Computed values

Formula	Space group	Method	Shortest Ir nearest-neighbour distance [Å]	Maximum first-shell bond length around iridium [Å]
PdPt2IrSi4	Pm, monoclinic	PBE	2.417	2.959
Pt2Ir2GeSi3	Pm, monoclinic	r2SCAN	2.390	3.080
RhIr3Mn4Si4	Pm, monoclinic	PBE	2.351	2.439
IrPt3Ge2Si2	Pm, monoclinic	PBEsol	2.399	2.971